Calculated properties

bare TiO2 anatase (101) surface, surface Ti atom (bonded to 5 O, and to N of the adsorbate; 0.4 Å below the adsorbate-free surface's top heavy atom) beside the adsorbed product of the step SiMe3(NMe2) → SiMe3* + NMe2*, adsorption density 0.86 nm⁻² by r²SCAN+rVV10 (remark: the product may have lower forms) -> shortest bond length Ti-O 1.94 Å, longest bond length Ti-O 2.16 Å, bond length Ti-N (to the adsorbate) 1.90 Å